trigonal CdZnSSe [#156] was studied in PBEsol, where its volume equals 23.5 Å³ per atom.